formula; symmetry; case; functional; remark; result
W_Hf near the a-HfO2/monolayer WS2 interface; -; 2.3 Å into the amorphous HfO2 from interface 1, at a site bonded to 6 O, Fermi level at the VBM of monolayer WS2, against bcc W and hcp Hf; HISS; "one site in one model; a hybrid's energy for a metal is a doubtful reference; not checked against measurements"; "defect formation energy in charge state +1 3.55 eV; defect formation energy in charge state 0 6.41 eV"
H-covered Si(110) with one adatom bound to each topmost Si; -; "etch step H2O2(g) → H2O (near the surface, with no covalent bond to it) + O (on the site's own Si and its neighbour Si), with the surface's Si-Si (the named bond) parted (the first reaction of H2O2 near the Si-Si chain bond of (*Si)(*SiH)Si(OH)2; once the site has reacted with 1 H2O), 1.25 nm² cell"; r2SCAN+rVV10; not checked against measurements; "ΔE_ads prior to reaction (< 0 when bound) -0.62 eV; relative energy of the product (separated reactants = 0) -5.58 eV"
rearranged amorphous SiO2 with OH, then modified by adding 0.7 HF per nm²; -; recoil ejection of Si(OH)2 from the surface, kick along the outward normal to the group Si(OH)2 as a whole, which has 2 Si-O bonds to the surface and whose Si lies 2.52 Å below the highest atom, 1.45 nm² cell at 0 K; r2SCAN molecular dynamics; "not checked against measurements; a learned potential made the glass"; "estimated final outward KE of escaped SiO(OH)2 following a recoil of 16.64 eV 0.96 eV; estimated final outward KE of escaped SiO(OH)2 following a recoil of 19.71 eV 5.08 eV"
(001) SnF4; -; reaction Sn* + 4 F* + 3 C2H6(g) → Sn vacancy + SnF(C2H5)3(g) + 3 HF(g) at a top Sn atom (originally bonded to 6 F), 1.65 nm² cell; rev-vdW-DF2//r2SCAN+rVV10; r2SCAN+rVV10 missed its lab check on which materials etch; energy change of the overall reaction per etched atom 5.24 eV
step CH3CH2OH* → CH3CH2O* + H* on TMM-precovered Ru(0001) (2.9 TMM/nm²); -; 1.02 nm² cell, tmm: trimethylenemethane; RPBE//rev-vdW-DF2; it binds differently on the clean surface; difference in gas-referenced transition-state energy between the covered and clean surfaces (covered − clean) 0.90 eV
hexagonal La2O3; P-3m1; Ge on La's site next to interstitial O, charge +2, spin 1/2, about C1 symmetry, nucleus: Ge with 4 O at 1.76 to 1.81 Å, part of the defect, 2.79 Å from the atom with the most spin; HSE06; -; "⁷³Ge quadrupolar coupling constant -38.4 MHz; η_Q 0.05; net spin within the atom's Voronoi cell -0.001 electrons; s-orbital spin population in the atom's PAW sphere -0.001 electrons; site-projected net spin of p character (PAW sphere) -0.001 electrons"
V_O–2F complex near the o-HfO2(100)/a-SiO2 interface; -; 0.7 Å into the orthorhombic HfO2 from interface 1; HSE06; "one site in one model; this method missed its lab check"; Fermi contact coupling of 17O at the atom carrying the most spin, charge state +1 -37.8 MHz
the reaction CH3CH(CH3)O* → CH3C(CH3)O* + H* on Pt(111); -; -; harmonic transition-state theory on r2SCAN+rVV10//rev-vdW-DF2; the same calculation in rev-vdW-DF2 missed its lab check on barriers; "lg(k_fwd/s⁻¹) at 200 °C 11.2; lg(k_fwd/s⁻¹) at 300 °C 11.5; lg(k_fwd/s⁻¹) at 400 °C 11.8; base-10 logarithm of the per-site reverse rate constant in s⁻¹ at 300 °C and unit coverages 5.1"
amorphous indium gallium oxide with an atomic In:Ga ratio of 3:1; -; "In atom (neighbours O at 2.06, 2.10, 2.18 and 2.29 Å; H at 1.74 Å; nearest metal In at 3.20 Å; 1.74 Å from the defect) at an O vacancy holding one H (charge -1; as H on metal; the missing O was bonded to 4 In; nearest metals In at 1.7 Å, In at 2.3 Å, In at 2.4 Å, In at 2.7 Å and In at 3.2 Å)"; LAK ΔSCF on r2SCAN geometries; "not checked against measurements; a learned potential made the glass; it may ionize in a larger cell; metals trap two of the electrons, and in HSE06 such forms are almost never as stable as charge +1; without the cell's charged background, about 0.2 eV higher per unit of positive charge"; E_B(In 3d) − ⟨E_B(In 3d, defect-free film)⟩ -0.54 eV
short-circuited Pt(111)/Hf0.5Zr0.5O2(111)/Pt(111) capacitor with the film in the ferroelectric Pca2_1 phase; -; 6 cation planes thick, ordered alloy, fcc Pt strained to fit the film, abrupt single-domain model, polarization counted from cubic fluorite, with Nb in place of all the outermost cations and 1/2 O added for each outermost cation at its top interface; r2SCAN+rVV10; "not checked against measurements; an electrode reconstructed"; "areal energy difference ΔE/A (polarised up minus polarised down) 0.03 J m⁻²; top-contact voltage for zero energy difference between opposite polarizations, to linear order -0.04 V"
amorphous gallium zinc oxide with an atomic Ga:Zn ratio of 2:1; -; "Zn atom (neighbours O at 1.89, 1.93 and 1.96 Å; nearest metal Zn at 2.90 Å; 2.07 Å from the defect) at an O vacancy (charge +1; the missing O was bonded to 2 Ga and 1 Zn; nearest metals Ga at 1.7 Å, Ga at 1.7 Å, Zn at 2.1 Å, Zn at 3.6 Å and Zn at 3.8 Å)"; LAK on r2SCAN geometries; "a learned potential made the glass; this form is never the stable one in HSE06"; "s-orbital spin population in the atom's PAW sphere -0.002 electrons; spin-up minus spin-down p occupancy of the atom's PAW sphere 0.007 electrons; d-orbital spin population in the atom's PAW sphere 0.014 electrons"
a C dangling bond (backed by three Si, a C adatom on the hollow site) with added H near the interface of SiO2 on the polar faces of 4H-SiC (model 3); -; 0.4 Å into the amorphous SiO2 from interface 1, the Si face, (0001), of 4H-SiC against SiO2; r2SCAN; "one site in one model; a lower structure may be missing; the same calculation in HSE06 missed its lab check"; "binding energy E_b referenced to an isolated H atom, positive for a bound state, with the defect charge unchanged at 0 4.67 eV; binding energy E_b referenced to an isolated H atom, positive for a bound state, with the defect charge unchanged at -1 3.41 eV; binding energy with respect to free atomic hydrogen (positive when bound) for E_F at the valence band edge of 4H-SiC 4.67 eV; H binding energy E_b (free-atom reference, positive if bound, E_F at 4H-SiC midgap) 4.67 eV; binding energy relative to an isolated H atom with the Fermi level at the conduction band minimum of 4H-SiC (positive = bound) 3.78 eV"
2nd intermediate of Si-N scission in SiCN wet etching (etchant HF, water solvent, cluster model SiF3-NHSi(CH3)3); -; "3 further explicit waters, etchant at 1 mol/L, associative path; at this point: adduct"; B3LYP-D4/C-PCM; -; internuclear distance of the scissile Si–N bond to the leaving group 1.817 angstrom
gaseous N2; -; name: nitrogen; binary-encounter-Bethe (BEB) theory on G0W0 levels//ωB97X-D3(BJ); not checked against measurements; electron energy at the ionization cross section maximum 98 eV
AlN; -; Hf-Zn pair (Hf_{Al}–Zn_{Al}), charge -1, spin 1/2, about Cs symmetry; DD-PBE0 on HSE06 geometries; -; "spin population summed over all Al atoms 0.36 electrons; spin population summed over all Hf atoms 0.32 electrons; spin population summed over all N atoms 0.32 electrons; spin population summed over all Zn atoms 0.00 electrons"
amorphous indium gallium oxide with an atomic In:Ga ratio of 2:1; -; "O atom (bonded to 3 In and 1 Ga; 2.67 Å from the defect) at interstitial H (charge -1; as H on metal; nearest metals In at 2.0 Å, In at 2.0 Å, Ga at 3.0 Å, Ga at 3.2 Å and In at 3.5 Å)"; HSE06 on r2SCAN geometries; "such values missed their lab check; a learned potential made the glass; usually not the lowest form at this charge; includes a lasting rearrangement of the glass"; NQCC C_Q for ¹⁷O 4.42 MHz
cubic AlSc; Pm-3m; unsupported (100) film with a thickness of 1.86 nm, made, 11 atomic layers, both faces Al-terminated; r2SCAN; this method missed its lab check on elements' work functions; electron work function 3.83 eV
interstitial H in amorphous In-Ga-Zn-O with an In:Ga:Zn atomic ratio of 4:1:1; -; -; HISS; "a learned potential made the glass; not checked against measurements; some of its traps are shallow in r2SCAN, and may ionise in a larger cell"; "spread (1σ) of the +1/-1 defect transition level over sites 0.22 eV; std. dev. of ε(+1/-1) across sites, each charge state taken after any hop to lower energy 0.22 eV"
amorphous indium zinc oxide with an atomic In:Zn ratio of 1:2; -; "O atom (bonded to 1 In and 3 Zn; 2.92 Å from the defect) at an O vacancy holding one H (charge +1; as H on metal; the missing O was bonded to 4 Zn; nearest metals Zn at 1.9 Å, Zn at 1.9 Å, Zn at 2.0 Å, Zn at 2.5 Å and Zn at 3.5 Å)"; HSE06 on r2SCAN geometries; "such values missed their lab check; a learned potential made the glass; the sign means little, as η is near 1"; NQCC C_Q for ¹⁷O -1.78 MHz
fluorinated m-HfO2(-111) slab with 18.3 F atoms per nm² of surface; -; "Cl atom (bonded to Zr; one of 3 alike) of intact adsorbed ZrCl4, coverage 0.76 per nm²"; r2SCAN on r2SCAN+rVV10 geometries; "the surface is metastable, as it has a lower form; partly dissociated, with a bond stretched by over 18%"; "net Bader charge of the chlorine atom in the ground state -0.54 e; net Bader charge of the core-ionized chlorine atom, core-hole charge included 0.12 e; core-hole-induced increase in the adsorbate's Bader electron count (overestimates CT) 0.13; difference between the highest and lowest initial-state Cl 2p3/2 shifts of like atoms 0.14 eV"
N diffusion along the Σ5(310)[001] symmetric tilt GB in bcc W; -; -; PBEsol; the same calculation in r2SCAN missed its lab check; segregation energy relative to the most stable site in bulk W (negative = favourable) -2.38 eV
sapphire (Al2O3); -; substitutional Au impurity at the Al site, charge -1, spin 1/2, about C1 symmetry, nucleus: Al with 6 O at 1.84 to 2.01 Å, 2.86 Å from the atom with the most spin; r2SCAN on HSE06 geometries; -; "aluminum-27 nuclear quadrupole coupling eQV_zz/h 1.72 MHz; net spin within the atom's Voronoi cell -0.002 electrons"
polar orthorhombic (Pca21) ZrO2 with Sr on 6.25% of the cation sites and compensating vacancies on 3.12% of the O sites; -; (001) film at +2% biaxial strain, one quasi-random Zr30Sr2O62 cell, lowest unconstrained path found for polarization reversal in 32 formula units; PBEsol; not checked against measurements; polarization reversal barrier 28.9 meV per formula unit
amorphous In-Ga-Zn oxide (In:Ga:Zn = 1:2:1); -; "O atom (neighbours Ga at 1.85 Å (which has 4 O), Ga at 2.08 Å (5 O), In at 2.12 Å (5 O); 2.16 Å from the defect) at an O vacancy (charge +2; the missing O was bonded to 1 In and 3 Ga; nearest metals In at 2.0 Å, Ga at 2.3 Å, Ga at 2.3 Å, Ga at 2.6 Å and Ga at 3.4 Å), 1 eV broadening, energy scale calibrated to ZnO's measured peak"; r2SCAN with half a core hole; "such values missed their lab check; a learned potential made the glass; includes a lasting rearrangement of the glass"; "oxygen K-edge photoabsorption onset (defined by σ reaching 0.25 Mb) 531.53 eV; intensity-weighted mean energy of the O K-edge absorption (528–548 eV) 538.66 eV; energy of the 1st of 3 peaks in the oxygen K-edge X-ray absorption spectrum 534.2 eV; energy of the 2nd of 3 maxima in the oxygen K-edge X-ray absorption spectrum 537.4 eV; O K-edge XANES peak position (peak 3 of 3) 546.1 eV"
amorphous indium gallium oxide with an atomic In:Ga ratio of 1:2; -; "In atom (bonded to 5 O; to 6 O without the defect; 3.23 Å from the defect) at an O vacancy holding two H (charge 0; as two H on metals; the missing O was bonded to 2 Ga; nearest metals Ga at 1.7 Å, Ga at 1.9 Å, Ga at 2.6 Å, In at 3.4 Å and In at 3.5 Å)"; HSE06 on r2SCAN geometries; "such values missed their lab check, which had only other elements; a learned potential made the glass; includes a lasting rearrangement of the glass"; ¹¹⁵In NQCC (C_Q) 291 MHz
short-circuited Ag(001)/PbZr0.5Ti0.5O3(001)/Ag(001) capacitor with a tetragonal P4mm film; -; 16 cation planes thick, ending in (Zr,Ti)O2 below and PbO above, ordered alloy, fcc Ag strained to fit the film, single domain, polarized away from the top interface; HSE06 band edges on the r2SCAN+rVV10 line-up; "this method missed its lab check; an interface reacted"; "electron Schottky barrier height with polarization pointing away from the interface 1.79 eV; Φ_n (P pointing toward the interface) 0.59 eV; hole barrier Φ_h at the interface with negative bound polarization charge 1.76 eV; hole Schottky barrier height with polarization pointing toward the interface 2.95 eV"
Cl* on O-precovered, Si-terminated tetragonal WSi2(112) (12.1 O/nm²); -; 1.24 nm² cell; rev-vdW-DF2; "this method missed its lab check on clean surfaces; the surface itself rearranges; the layer rearranges into a higher form than its reference, and a lower one may exist; may include a further rebuilding of the surface"; "adsorption energy, with more negative values meaning stronger binding -3.47 eV; change in adsorption energy relative to the clean surface (positive = weaker binding) 0.35 eV"
interstitial H near the HfO2/GaN(0001) interface; -; 4.6 Å into the amorphous HfO2 from interface 2, the N face, (000-1), of GaN against HfO2, bonded to 1 O at charge +1, bonded to 3 Hf at charge -1; TASK; "one site in one model; the H stays a proton, with its electrons on the stack's own atoms; not converged with the cell's size; the same calculation in HSE06 missed its lab check"; effective U for charge state 0 -2.44 eV
Mo(CH2CHCHCH2)3 adsorbed on the Mo(110) surface precovered with 9.1 × 10^14 CO/cm²; -; 1.75 nm² cell; RPBE//rev-vdW-DF2; "the same calculation in rev-vdW-DF2 missed its lab check on clean surfaces; the program warned about an electronic state; includes a transfer of charge that depends on the cell, and is probably overstated; an adsorbed state may be short-lived; it binds differently on the clean surface"; change in adsorption energy relative to the clean surface (positive = weaker binding) 3.11 eV
short-circuited TiN(111)/Pca2_1-ZrO2(001)/TiN(111) heterostructure with each electrode terminated by its Ti plane; -; 8 cation planes thick, rock-salt TiN strained to fit the film, abrupt single-domain model, polarization counted from cubic fluorite, with 1 O removed for each outermost cation at its top interface, polarized toward the top interface; RPBE on r2SCAN+rVV10 geometries; "the same calculation in HSE06 missed its lab check; a band edge is near the Fermi level in r2SCAN+rVV10, so carriers may spill into the film; electrons in the film probably pin an interface's barrier; the film became distorted at an interface"; "electron Schottky barrier height with polarization pointing away from the interface 0.75 eV; Φ_n (P pointing toward the interface) 0.12 eV; hole barrier Φ_h at the interface with negative bound polarization charge 3.21 eV; hole Schottky barrier height with polarization pointing toward the interface 3.84 eV"
(001)-oriented tetragonal SrTiO3 with a clean SrO-terminated surface; -; etch step PF3(g) → F (on 3 Sr and 1 Ti) + PF2 (on 1 O and 2 Sr), with the surface's Ti-O, Sr-O and Sr-O parted (PF3 breaking its P-F bond), 1.21 nm² cell; rev-vdW-DF2//r2SCAN+rVV10; "not checked against measurements; the path starts from an adduct; the saddle covers only a later part of the step; the saddle may be that of another motion"; "activation energy from the initial state 0.04 eV; transition-state energy relative to the separated reactants -2.60 eV; largest cumulative energy rise between any state and a later one on the reaction pathway 0.04 eV"
cubic Y2O3; Ia-3; Al-O pair (Al_{Y}–O_{i}), charge +1, spin 1/2, on the Y site with 6 O at a mean 2.28 Å, about C1 symmetry, nucleus: O with 4 Y at 2.23 to 2.33 Å, 2.78 Å from the atom with the most spin; PBEsol on HSE06 geometries; this charge is never the stable one; "isotropic ¹⁷O hyperfine constant A_iso -3.33 MHz; uniaxial hyperfine constant b of the oxygen-17 nucleus (A∥ = a + 2b) -8.53 MHz; eQV_zz/h at the ¹⁷O nucleus 0.62 MHz; net spin within the atom's Voronoi cell 0.054 electrons"